At the OFR2 level, Ni₂CuAuSn₈ intermetallic [I4/mmm] (remark: doubtful: it includes the strain energy of another functional's geometry) shows an excess enthalpy over a mechanical mixture of P4/mmm NiCuSn₄ and P4/mmm NiAuSn₄ of 3.109 meV atom⁻¹.